When IrCo2Si6 in P-3m1 is calculated with MACE-MPA-0 (machine-learned potential), the K$_0$ is 180 GPa. When HfZrTi$_2$S$_8$ in P422 is calculated with MACE-MPA-0 (machine-learned potential), the lowest q = 0 optical phonon frequency ν$_{opt}$ (minus sign if imaginary) is -93.48 cm⁻¹. When TaNbV2N4 in Pmm2 (+1% biaxial strain in the (001) plane) is calculated with PBE+SOC (remark: doubtful), the electronic density of states near the Fermi level (within about 0.2 eV) is 0.114 states/eV per atom. We ran PET-OMat-S (machine-learned potential) on Sc$_3$InGaN$_5$ in Cm (biaxial ε$_∥$ = -1.2%, (001) plane) and found that its average volume per atom is 11 Å^3/atom. We ran PET-OMat-S (machine-learned potential) on ScTaGe2Te2 in P4mm and found that its average volume per atom is 21 Å^3/atom. When LuScO$_3$ in I4/mcm is calculated with DFT-HSE06, the computed minimum direct band gap is 4.307 eV. We ran PBE+U on MgEuTl in Pnma and found that its net spin moment is 2.4 μ_B/atom. We ran HSE06@PBE on LuYSe2F2 in R-3m and found that its computed electronic band gap is 2.8 eV. When a two-dimensional structure of Sb$_2$Se$_3$ is calculated with HSE06@PBE, the computed electronic band gap is 1.0 eV. We ran MACE-MPA-0 (machine-learned potential) on CuPt-ordered In$_2$PAs in R3m (biaxial ε$_∥$ = +2%, (0001) plane) (remark: without LO-TO splitting) and found that its highest Γ-point phonon frequency is 285 cm⁻¹. We ran BKS (force field) on SiO$_2$ in P6$_2$22 and found that its energy difference ΔE with respect to the P6422 phase is 0.00 meV/atom. When Ti2RuIrO8 in Cmm2 is calculated with DFT-PBE, the heat of formation is -1.9 eV/atom.